DFT results

| crystal | space group | functional | calculated energy gap [eV] | measured |
|---|---|---|---|---|
| triclinic In2W2O7 | P-1 | HSE | 1.68 | - |
| monoclinic Na4MgW3O12 | Cc | HSE | 6.15 | - |
| orthorhombic SrTa2O6 | Pbam | r²SCAN | 3.65 | SrTa2O6 (phase not stated): band gap = 4.4 eV (powder) |
| rhombohedral ZnAlSbS | R3m | r2SCAN+rVV10 | 0.21 | - |
| tetragonal Ca2MnCdSb2F2 | P-4m2 | r²SCAN | 0.93 | - |
| rhombohedral Li2Sn2Te3 | R-3m | HSE | 1.03 | - |
| monoclinic KBi(IO3)4 | Cc | HSE | 4.44 | - |
| monoclinic Cu2HfTe3 | C2/m | HSE | 0.55 | - |